Calculated properties

orthorhombic TiMo$_{3}$N$_{4}$ (Fmm2) by Meep, on r2SCAN => wire-grid PER at 365 nm 51.7 dB, wire grid polarizer transmission (365 nm) 58 %
monoclinic CsGa$_{3}$Se$_{5}$ (P2$_{1}$/c) by DD-r2SCANH with spin-orbit coupling => DD-r2SCANH minimum direct gap minus fundamental gap 0.01 eV